Computed values

Calculations on the (100) surface of WPtCu (P4/nmm) (4.1 Å film) with vdW-DF (remark: doubtful: it includes the strain energy of another functional's geometry) yield an E_surf of 2.21 J/m2.